Computed values

Crystal & Space group & Case & Theory & Result \\
\hline
AuRuSc2 & #123 & - & PET-OMAD-S (machine-learned potential) & energy relative to the Fm-3m order -74.42 meV/atom \\
Cu3Co & #63 & collinear uudd ordering & GGA-PBEsol & mean distance to the nearest neighbour 2.438 Å \\
In8CuAuNi2 & #89 & - & vdW-DF2 & density of states within about 0.4 eV of the Fermi level 0.530 states/eV per atom \\
chalcopyrite MgSiAs2 & - & - & SCAN & onset of strong absorption (10 per μm) 2.621 eV; reflectance at 589 nm 31.27 %; refractive index at 589 nm 3.537; extinction coefficient at 589 nm 0.010; refractive index at 193 nm 1.611; extinction coefficient at 193 nm 2.449 \\